[r2SCAN meta-GGA] Ti2MnNiPt2Al2 (P-4m2): formation energy = -0.78 eV per atom
[r2SCAN meta-GGA] La₂Cu₂Al (Immm, No. 71): formation energy = -0.29 eV per atom
[r2SCAN meta-GGA] Ca₂Mo₃As₃ (P6̄m2, No. 187): formation energy = -0.75 eV per atom
[r2SCAN meta-GGA] NiCu5 (Cmmm): formation energy = 0.01 eV per atom
[r²SCAN+rVV10] La2AsICl (P3m1): formation energy = -2.06 eV per atom
[r²SCAN+rVV10] FrLuPo₂ (R3̄m, No. 166): formation energy = -1.26 eV per atom
[r2SCAN meta-GGA] La₂Pt₃AgSn₄ (P4̄m2, No. 115): formation energy = -0.88 eV per atom
[r2SCAN meta-GGA] ordered Sc₂Mg₀.₅Zn₂.₅ (P4/mmm, No. 123): formation energy = -0.35 eV per atom